DFT results

Calculations on Y₂ZnN₂S [P6₃/mmc] with r²SCAN yield a net magnetic moment μ of 0.00 μ_B/atom.
Calculations on rock-salt potassium bromide with r²SCAN+rVV10 yield a pressure dependence of the mean index of refraction d⟨n⟩/dP of 20.67 10⁻³ per GPa, a maximum stress-optic constant C of 9.5 per TPa, a maximum M_2 (longitudinal acoustic mode) of 8.95 10⁻¹⁵ s³/kg and a Brillouin figure (n⁷p²/ρv)_max of 129.2 10⁻⁹ m² s/kg.
Calculations on YSeS [Cmcm] with r²SCAN+rVV10 yield a photon-energy span of the optically clear window above the lowest-lying plasmon mode of 0.00 eV, a hyperbolic bandwidth of 2.25 eV, a chroma of 18, a L* of 67, an a* of -5 and a colour coordinate b* of 18.
Calculations on α-LiBi with phonons alone in r²SCAN, at 300 K yield an electron λ_mfp (300 K, r2SCAN) of 8.1 nm.
With r²SCAN+D4, we obtain for smirnite (Bi₂O₂(TeO₃)) a net magnetic moment μ of 0.00 μ_B/atom.
Calculations on sulvanite copper niobium selenide with r²SCAN yield an ε_inf of 6.95, a frequency of the lowest Γ-point optical mode of 77 cm^-1, a highest zone-centre phonon wavenumber with the longitudinal-optical (LO) correction of 320 cm^-1 and a Pekar factor 1/ε_∞ − 1/ε_0 of 0.0054.
With r²SCAN+rVV10, we obtain for Li₂TiCl₆ [P3̄1m] an E_f of -1.96 eV per atom.
Calculations on SrPdGa3 [Cmcm] with r²SCAN yield a volumetric mass density of 6.65 g cm⁻³, an energy relative to the most stable decomposition products of -30 meV/atom, an atomisation energy per atom of 3.54 eV per atom and an electronic density of states at the Fermi level N(E_F) of 0.27 per eV per atom.
With r²SCAN, we obtain for NaBa₄Zn₂Ga₃Bi [P6̄m2] a net magnetic moment μ of 0.00 μ_B/atom.
Calculations on LiGeBr3 [R-3] with GGA-PBE yield a calculated bandgap energy of 3.03 eV.
Calculations on tetragonal iron hemiboride [I4/mcm] with r²SCAN yield a net magnetic moment μ of 1.55 μ_B/atom. In experiments on it, the saturation moment per atom is 1.27 μB (extrapolated to 0 K).
Calculations on Li₂PbF₄ [I4̄2m] with r²SCAN yield a volumetric mass density of 5.13 g cm⁻³ and an atomisation energy per atom of 4.03 eV per atom.
With GGA-PBEsol, we obtain for ordered AuGa₀.₅Al₁.₅ [Pn3̄m] a net magnetic moment μ of 0.00 μ_B/atom.
With GGA-PBEsol, we obtain for ScAuGe [P63mc] a volumetric mass density of 9.57 g cm⁻³ and an electronic density of states at the Fermi level N(E_F) of 0.21 per eV per atom.
With r²SCAN+rVV10, we obtain for RbRhTe2 [R-3m] a net magnetic moment μ of 0.00 μ_B/atom.
Calculations on BaSn₄Ta₄O₁₅ [Cm] with r²SCAN yield a net magnetic moment μ of 0.00 μ_B/atom.